DFT results

a free-standing (100) film of 6 cation layers cut from α-PbO2-type (Pbcn) TiO2 (indexed on a 4.5 × 5.5 × 4.9 Å cell, with 1 HF taken up on each face per 27 Å² cell) was studied in r2SCAN+rVV10 (remark: not checked against measurements), where its average net cation charge from Bader analysis in cation layer 1 from the surface, mean of both surfaces equals 2.31 e, its average net cation charge from Bader analysis in cation layer 2 from the surface, mean of both surfaces equals 2.35 e and its average net cation charge from Bader analysis in cation layer 3 from the surface, mean of both surfaces equals 2.35 e.

a substrate-free alpha-Ga2O3 film (R-3c corundum) with (10-10) orientation and 3 layers of cations (indexed on a 5.0 × 5.0 × 13.4 Å cell, bare) was studied in r2SCAN+rVV10 (remark: not checked against measurements; the film left that phase as it relaxed, and what it became depends on the search), where its average Bader charge on the cations of cation plane 1, counting from the surface of higher vacuum energy equals 1.89 e, its average Bader charge on the cations of cation plane 2, counting from the surface of higher vacuum energy equals 1.90 e and its average Bader charge on the cations of cation plane 3, counting from the surface of higher vacuum energy equals 1.86 e.

a freestanding (11-20)-oriented film of wurtzite GaN (P63mc, 10 cation layers thick) (with 3 H2O taken up on each face per 29 Å² cell) was studied in r2SCAN+rVV10 (remark: not checked against measurements), where its average net cation charge from Bader analysis in cation layer 1 from the surface, mean of both surfaces equals 1.81 e, its average net cation charge from Bader analysis in cation layer 2 from the surface, mean of both surfaces equals 1.70 e, its average net cation charge from Bader analysis in cation layer 3 from the surface, mean of both surfaces equals 1.63 e, its average net cation charge from Bader analysis in cation layer 4 from the surface, mean of both surfaces equals 1.62 e and its average net cation charge from Bader analysis in cation layer 5 from the surface, mean of both surfaces equals 1.62 e.

Within r2SCAN+rVV10, a free-standing (111)-cut slab of CaF₂-type CeO2 (Fm-3m) containing 5 cation planes (with 1 × (3 O replaced by 2 N) on each face per 51 Å² cell) (remark: not checked against measurements) is found to have an average net cation charge from Bader analysis in cation layer 1 from the surface, mean of both surfaces of 2.25 e, an average net cation charge from Bader analysis in cation layer 2 from the surface, mean of both surfaces of 2.35 e and an average net cation charge from Bader analysis in cation layer 3 from the surface, mean of both surfaces of 2.39 e.